Computed values

At the vdW-DF-C09 level, a (001)-oriented surface of orthorhombic TiV3 intermetallic (Cmcm, no. 63) (6.3 Å thick) shows a N(E) within ~0.2 eV of EF of 1.510 states/eV per atom.
At the HSE06 hybrid DFT level, a (11-20)-oriented surface of hexagonal MoRu2Co intermetallic (P-6m2, no. 187) (8.1 Å thick) shows a N(E) within ~0.2 eV of EF of 0.487 states/eV per atom, a spin polarization near EF of 0.45 % and a largest on-site spin moment of 2.344 μB.
At the DFT (PBEsol) level, a (101)-oriented surface of tetragonal FeCo5 intermetallic (P4/mmm, no. 123) (14.3 Å thick) shows a N(E) within ~0.2 eV of EF of 1.052 states/eV per atom, a spin polarization near EF of -65.90 % and a largest on-site spin moment of 2.692 μB.
At the HSE06 hybrid DFT level, the (110) surface of Sc4Ni5Zn (P4/mmm) (8.8 Å film) (remark: doubtful) shows a N(E) within ~0.2 eV of EF of 0.393 states/eV per atom.
According to r2SCAN+SOC, a (110)-oriented surface of monoclinic Ba2Sr8Mg intermetallic (C2/m, no. 12) (12.1 Å thick) has a N(E) within ~0.2 eV of EF of 1.468 states/eV per atom.
According to HSE03, a (110)-oriented inverse Heusler Mn2CoSb surface (6.3 Å thick) has a N(E) within ~0.2 eV of EF of 0.245 states/eV per atom, a spin polarization near EF of 16.63 % and a largest on-site spin moment of 4.210 μB.
According to HSEsol, rhombohedral ZrPd4Al3 intermetallic (R-3m, no. 166) has a N(E) within ~0.2 eV of EF of 0.475 states/eV per atom.
At the HSE06 hybrid DFT level, the (001) surface of HfAg (P4/nmm) (6.5 Å film) shows a N(E) within ~0.2 eV of EF of 1.423 states/eV per atom.
According to DFT-LDA, a (101)-oriented tetragonal zirconium niobium nitride ZrNb2N surface (P4/nmm, no. 129) (9.4 Å thick) has a N(E) within ~0.2 eV of EF of 0.868 states/eV per atom.
At the PBEsol+SOC level, a (100)-oriented surface of tetragonal UNCl (uranium nitride chloride) (P4/nmm, no. 129) (7.6 Å thick) (remark: doubtful) shows a N(E) within ~0.2 eV of EF of 1.601 states/eV per atom.
According to r2SCAN+D3(BJ), a freestanding sheet of orthorhombic CuZnBi intermetallic (Cmcm, no. 63) (1 ML) has a N(E) within ~0.2 eV of EF of 0.233 states/eV per atom.
According to r2SCAN meta-GGA, a (11-20)-oriented rhombohedral titanium rhodium nickel antimonide Ti2RhNiSb2 surface (R3m, no. 160) (6.3 Å thick) has a N(E) within ~0.2 eV of EF of 0.624 states/eV per atom.
At the N12 level, a (110)-oriented tetragonal Ti2Nb2CN3 surface (P4mm, no. 99) (6.5 Å thick) shows a N(E) within ~0.2 eV of EF of 0.453 states/eV per atom.
At the r2SCAN meta-GGA level, the (110) surface of TaNb2Mn3 (P4/mmm) (6.4 Å film) shows a N(E) within ~0.2 eV of EF of 0.746 states/eV per atom, a spin polarization near EF of -18.06 % and a largest on-site spin moment of 3.095 μB.
At the r2SCAN meta-GGA level, a (110)-oriented orthorhombic barium gallium oxide Ba4GaO surface (Pmn21, no. 31) (12.4 Å thick) shows a N(E) within ~0.2 eV of EF of 0.858 states/eV per atom.
At the r2SCAN meta-GGA level, the (100) surface of Sc5S2 (C2/c) (14.5 Å film) shows a N(E) within ~0.2 eV of EF of 0.974 states/eV per atom.
At the OFR2 level, trigonal RuIr2Co2 intermetallic (P-3m1, no. 164) shows a N(E) within ~0.2 eV of EF of 0.897 states/eV per atom, a spin polarization near EF of -11.61 % and a largest on-site spin moment of 1.732 μB.
According to DFT (PBEsol), the (110) surface of LaY5Al4 (P4/mmm) (5.0 Å film) (remark: doubtful) has a N(E) within ~0.2 eV of EF of 1.015 states/eV per atom.
At the HSE06 hybrid DFT level, a (001)-oriented surface of orthorhombic Co4Ni intermetallic (Immm, no. 71) (6.1 Å thick) shows a N(E) within ~0.2 eV of EF of 0.323 states/eV per atom, a spin polarization near EF of -36.58 % and a largest on-site spin moment of 2.098 μB.
According to r2SCAN+SOC, tetragonal InAl8 intermetallic (I4/mmm, no. 139) has a N(E) within ~0.2 eV of EF of 0.400 states/eV per atom.
At the rev-vdW-DF2 level, a (111)-oriented surface of cubic Co3Ni intermetallic (Pm-3m, no. 221) (10.0 Å thick) shows a N(E) within ~0.2 eV of EF of 1.150 states/eV per atom and a largest on-site spin moment of 1.685 μB.
According to DFT (PBEsol), rhombohedral In5NP2Sb2 (R3m, no. 160) has a N(E) within ~0.2 eV of EF of 0.121 states/eV per atom.
At the DFT (PBEsol) level, a (100)-oriented tetragonal lanthanum tin oxide LaSnO surface (P4/nmm, no. 129) (4.0 Å thick) (remark: doubtful) shows a N(E) within ~0.2 eV of EF of 0.209 states/eV per atom.
At the optPBE-vdW level, a (100) film of Pt4Ni5 (about 8 Å thick ({110} on the underlying cubic axes), with Cu for the outermost Ni) shows a N(E) within ~0.2 eV of EF of 1.495 states/eV per atom, a spin polarization near EF of -29.52 % and a largest on-site spin moment of 0.469 μB.